gas-phase formation of V(C2H5)Cl3 and Al(C2H5)2Cl from VCl4 and Al(C2H5)3 via ligand exchange
functional: PW6B95-D3(BJ)//ωB97X-D3(BJ)
remark: not checked against measurements
ΔHr(T = 298 K): -71.3 kJ/mol

gas-phase formation of WO2BrCl and HCl from WO2Cl2 and HBr by protonolysis
functional: ωB97M-V//ωB97X-D3(BJ)
remark: this method missed its lab check on transition metals' reaction enthalpies
ΔHr(T = 298 K): -1.3 kJ/mol
ΔGr at 1 bar and 100 °C: -3.0 kJ/mol
ΔGr at 1 bar and 200 °C: -3.4 kJ/mol
ΔGr at 1 bar and 300 °C: -3.7 kJ/mol
ΔGr at 1 bar and 400 °C: -4.1 kJ/mol

gas-phase protolysis WH2Cp2 + CH3C(O)OH → WH(CH3C(O)O)Cp2 + H2
functional: ωB97M-V//ωB97X-D3(BJ)
remark: this method missed its lab check on transition metals' reaction enthalpies
ΔHr(T = 298 K): -17.0 kJ/mol
ΔGr at 1 bar and 100 °C: 3.8 kJ/mol
ΔGr at 1 bar and 200 °C: 9.7 kJ/mol
ΔGr at 1 bar and 300 °C: 15.4 kJ/mol
ΔGr at 1 bar and 400 °C: 21.0 kJ/mol

gas-phase formation of Ir(CH3O)3F3 and HF from Ir(CH3O)2F4 and CH3OH by protonolysis
functional: r2SCAN-D4//ωB97X-D3(BJ)
remark: the same calculation in ωB97M-V missed its lab check on transition metals' reaction enthalpies; strong spin-orbit coupling is left out
ΔHr(T = 298 K): -28.2 kJ/mol

gas-phase formation of SiI2(CH3)2 and CH4 from SiI(CH3)3 and HI by protonolysis
functional: PW6B95-D3(BJ)//ωB97X-D3(BJ)
ΔHr(T = 298 K): -86.7 kJ/mol

gas-phase protolysis MoH2Cp2 + (CH3)3CNH2 → MoH((CH3)3CNH)Cp2 + H2
functional: r2SCAN-D4//ωB97X-D3(BJ)
remark: the same calculation in ωB97M-V missed its lab check on transition metals' reaction enthalpies
ΔHr(T = 298 K): 63.5 kJ/mol

gas-phase formation of WCl3F2 and HCl from WCl4F and HF by protonolysis
functional: PBE0-D3(BJ)//ωB97X-D3(BJ)
remark: the same calculation in ωB97M-V missed its lab check on transition metals' reaction enthalpies; strong spin-orbit coupling is left out
ΔHr(T = 298 K): -8.5 kJ/mol

gas-phase abstraction Cu(P(CH3)3)Cp + Cl → Cu(P(CH2)(CH3)2)Cp + HCl
functional: PW6B95-D3(BJ)//ωB97X-D3(BJ)
remark: the same calculation in ωB97M-V missed its lab check on transition metals' reaction enthalpies
ΔHr(T = 298 K): -15.3 kJ/mol

gas-phase formation of WH3Cl2 and SiH3Cl from WH2Cl3 and SiH4 via ligand exchange
functional: PW6B95-D3(BJ)//ωB97X-D3(BJ)
remark: not checked against measurements; a structure keeps a stray imaginary mode; strong spin-orbit coupling is left out
ΔHr(T = 298 K): 22.9 kJ/mol

gas-phase formation of AlCl3 and C2H6 from Al(C2H5)Cl2 and HCl by protonolysis
functional: CCSD(T)//ωB97X-D3(BJ)
ΔHr(T = 298 K): -147.8 kJ/mol

vapor-phase conversion of SnCl4 to Sn((CH3)3CNH)Cl3 by protonolysis with (CH3)3CNH2 (byproduct HCl)
functional: PBE0-D3(BJ)//ωB97X-D3(BJ)
ΔHr(T = 298 K): 56.4 kJ/mol

the gas-phase protolysis MoCl4 + CH3CH2OH → Mo(CH3CH2O)Cl3 + HCl
functional: r2SCAN-D4//ωB97X-D3(BJ)
remark: the same calculation in ωB97M-V missed its lab check on transition metals' reaction enthalpies
ΔHr(T = 298 K): 8.2 kJ/mol

the gas-phase protolysis Ga(C2H5)(OH)2 + H2O → Ga(OH)3 + C2H6
functional: PW6B95-D3(BJ)//ωB97X-D3(BJ)
ΔHr(T = 298 K): -63.7 kJ/mol

the gas-phase ligand exchange WO2(CH3)Cl + Al(CH3)3 → WO2(CH3)2 + Al(CH3)2Cl
functional: CCSD(T)//ωB97X-D3(BJ)
remark: not checked against measurements
ΔHr(T = 298 K): -33.5 kJ/mol

the gas-phase silylation Rh(acac)(cod) + SiH2Cl2 → Rh(SiHCl2)(cod) + Hacac, Hacac: acetylacetone (enol), acac: acetylacetonate, cod: 1,5-cyclooctadiene
functional: r2SCAN-D4//ωB97X-D3(BJ)
remark: not checked against measurements; an atom bridges the metal and another atom in the product
ΔHr(T = 298 K): 93.9 kJ/mol

the gas-phase ligand exchange TaI5 + Al(N(CH3)2)3 → Ta(N(CH3)2)I4 + Al(N(CH3)2)2I
functional: PW6B95-D3(BJ)//ωB97X-D3(BJ)
remark: not checked against measurements
ΔHr(T = 298 K): -74.3 kJ/mol